First-principles data

Q: What does r2SCAN give for an O atom (bonded to 2 Ga and 2 Zn; 3.51 Å from the defect) at an O vacancy (charge +2; the missing O was bonded to 2 Ga and 1 Zn; nearest metals Ga at 2.1 Å, Ga at 2.7 Å, Zn at 2.7 Å, Ga at 3.4 Å and Zn at 3.9 Å) in a-InGaZnO4 (cooling rate 270 K/ps) (remark: not checked against measurements; a learned potential made the glass; without the cell's charged background, about 0.2 eV higher per unit of positive charge; with the core hole its sign may differ)?
A: The initial-state contribution to the O 1s binding energy shift from the average over O atoms in the defect-free film is 1.05 eV and the O 1s binding energy shift in the initial-state approximation, relative to the same atom without the defect is 0.24 eV.

Task: estimate the r2SCAN result for an O atom (bonded to 2 In and 2 Ga; 2.93 Å from the defect) at an O vacancy holding one H (charge -1; as H on metal; the missing O was bonded to 3 In and 1 Zn; nearest metals Ga at 1.7 Å, In at 1.7 Å, In at 2.5 Å, In at 2.9 Å and Zn at 3.2 Å) in a-In–Ga–Zn–O with cation ratio In:Ga:Zn = 4:1:1 (remark: not checked against measurements; a learned potential made the glass; metals trap two of the electrons, and in HSE06 such forms are almost never as stable as charge +1; without the cell's charged background, about 0.2 eV higher per unit of positive charge; with the core hole its sign may differ).
Answer: initial-state contribution to the O 1s binding energy shift from the average over O atoms in the defect-free film 0.41 eV and O 1s binding energy shift in the initial-state approximation, relative to the same atom without the defect -0.11 eV

Q: What does r2SCAN give for an O atom (bonded to 3 Ga; 2.86 Å from the defect) at an O vacancy (charge +2; the missing O was bonded to 1 In and 2 Ga; nearest metals In at 2.2 Å, Ga at 3.0 Å, Ga at 3.0 Å, Zn at 3.1 Å and Ga at 3.4 Å) in amorphous In-Ga-Zn oxide (In:Ga:Zn = 1:1:2) (remark: not checked against measurements; a learned potential made the glass; without the cell's charged background, about 0.2 eV higher per unit of positive charge; with the core hole its sign may differ)?
A: The initial-state contribution to the O 1s binding energy shift from the average over O atoms in the defect-free film is 1.01 eV and the O 1s binding energy shift in the initial-state approximation, relative to the same atom without the defect is 0.40 eV.